Calculated properties

hybrid DFT (HSE06) gives NiZrGe half-Heusler a calculated band gap of 0.8 eV.

DFT (r2SCAN) gives AlCaSrSbO6 (Pc, monoclinic) a calculated band gap of 3.7 eV.